Calculated properties

wurtzite BeO in P6_3mc, no. 186, -3.6% strain along [1-100], no Poisson relaxation / r2SCAN+rVV10 / directional harmonic mean hole mass ⟨1/mh*⟩⁻¹ 1.088 m0 / energy relative to the unstrained structure 13.89 meV/atom / σ_uniaxial (tensile > 0) -17.78 GPa
Cd1 Mg2 O4 Zn1 in P3m1, no. 156 / r2SCAN / lattice parameter along the a axis 3.325 Å / unit-cell parameter c 10.75 Å / density 4.685 g/cm³ / average nearest-neighbor distance ⟨dNN⟩ 1.990 Å / shortest Zn–X distance (X in the first shell) 1.965 Å / maximum first-shell Zn–neighbour separation r_max 2.003 Å